Calculated properties

At the MACE-MPA-0+D3(BJ) (machine-learned potential) level, a neutral Ca vacancy defect in Al2Ca2Se5 (space group #164) (36-atom cell, from the pure elements) shows an E_f of 6.17 eV.